vdW-DF3-opt1 predicts that Sn<sub>2</sub>S<sub>2</sub>SeTe in #156 has a formation energy of -0.33 eV/atom.

PBEsol predicts that CaSrBa<sub>2</sub>Te<sub>4</sub> in #10 has a transverse sound velocity v<sub>t</sub> of the polycrystalline aggregate of 1.987 km s⁻¹ and a θ<sub>D</sub> from the mean sound velocity of 196.3 K.